Simulation summary

RhSrKH6 in F-43m | PET-OMat-S (machine-learned potential) | polycrystalline P-wave velocity 4.068 km/s | isotropic aggregate V_S 2.278 km/s | Debye temperature from elastic wave velocities 320.4 K
MnRuIrGe in F-43m | PET-OMat-S (machine-learned potential) | polycrystalline P-wave velocity 5.226 km/s | isotropic aggregate V_S 2.721 km/s | Debye temperature from elastic wave velocities 376.9 K